Computed values

transition-state theory on rev-vdW-DF2//r2SCAN+rVV10 (no better than guessing on published processes) run on bare Mo(110) as against amorphous HfO₂ with 6.7 × 10¹⁴ OH/cm², initial uptake of MoO2Cl2 with no inhibitor, precursor partial pressure 10 Pa (remark: this method missed its lab check on sticking probabilities; first steps on ideal surfaces, not a film's selectivity; one patch of a glass that a learned potential made; this approach missed its lab check on selectivity; uptake on Mo(110) may be too high) finished: log10 of the uptake rate on Mo(110) over that on HfO2 (250 °C) = 0.0, log10 of the uptake rate on Mo(110) over that on HfO2 (400 °C) = 0.1, log10 of the uptake rate on Mo(110) over that on HfO2 (550 °C) = 0.4